DFT results

Formula & Space group & Theory & Result \\
\hline
Hg$_3$Se$_2$Te & P3m1 & PET-OMat-S (machine-learned potential) & shear modulus (Hill average) 13.82 GPa; Young's modulus (Hill average) 36.91 GPa; elastic constant C11 60.61 GPa; elastic constant C12 26.96 GPa; elastic constant C13 23.84 GPa; elastic constant C33 65.40 GPa \\
Lu2C3N6 & C2/m & PET-OMAD-S (machine-learned potential) & shear modulus (Hill average) 35.91 GPa; Young's modulus (Hill average) 96.01 GPa; Poisson's ratio (Hill average) 0.337; longitudinal speed of sound in a polycrystal 4.922 km/s; transverse speed of sound in a polycrystal 2.441 km/s; elastic Debye temperature 358.5 K \\